{"formula": "near-interface C dangling bond with three Si back-bonds at SiO2/4H-SiC(1-100)", "case": "site 1.4 Å into 4H-SiC from slab interface 2", "xc": "DFT-HSE06", "remark": "one site in one model; this method failed its lab check", "ε_vert(0 → -1) − E_VBM of 4H-SiC [eV]": 2.31, "Franck-Condon shift in the final state of the 0 → -1 charge transition [eV]": 0.60, "ε_vert(-1 → 0) − E_VBM of 4H-SiC [eV]": 1.12, "Franck-Condon shift in the final state of the -1 → 0 charge transition [eV]": 0.60, "mass-weighted atomic displacement on charge capture or emission, ΔQ (0/-1) [amu^½ Å]": 1.2}